We ran r2SCAN+U on the strontium manganese uranium oxide Sr$_2$MnUO$_6$ (space group Fm$\bar{3}$m) and found that its cell volume per atom is 14.5 Å³ per atom.

We ran LDA against the same structure on cubic NaNbO$_3$ (compare: structure) and found that its LDA energy above the lower-energy polymorph in the trial report is 35 meV atom⁻¹.

We ran DFT (r2SCAN) on the potassium silver oxide K$_4$Ag$_3$O$_4$ (space group C2/m) and found that its total magnetic moment per atom is 0.00 μ_B/atom.

When the sodium iron arsenide NaFe$_2$As$_2$ (space group I4/mmm) is calculated with DFT (r2SCAN), the cell volume per atom is 19.5 Å³ per atom.